Calculated properties

Calculations on a Ge dangling bond (backed by three Si) near the interface of SiO2 on relaxed Si0.75Ge0.25(001) (0.5 Å into the Si0.75Ge0.25 from interface 2, total charge 0, reaction: Ge• + H2O → Ge-OH + H) with r2SCAN + harmonic transition-state theory (remark: one path at one site in one model; the released atom ends up bonded, not free; an end point may not be fully relaxed; the products have a lower arrangement; only H's modes are counted; no tunnelling; not checked against measurements) yield a factor by which the reverse reaction is faster with hydrogen than with deuterium at 125 °C of 2.0 and a factor by which the reverse reaction is faster with hydrogen than with deuterium at 400 °C of 1.7.
Calculations on a threefold-coordinated Si atom with one dangling bond and three C neighbours, near the interface between SiO<sub>2</sub> and 4H-SiC(11-20) (0.8 Å into the 4H-SiC from interface 1, total charge 0, reaction: Si-H + H′2 → Si-H′ + HH′) with r2SCAN + harmonic transition-state theory (remark: one path at one site in one model; an end point may not be fully relaxed; the path dips below its end; the products have a lower arrangement; only H's modes are counted; no tunnelling; the same calculation in HSE06 missed its lab check) yield a factor by which the reverse reaction is faster with hydrogen than with deuterium at 125 °C of 1.9 and a factor by which the reverse reaction is faster with hydrogen than with deuterium at 400 °C of 2.0.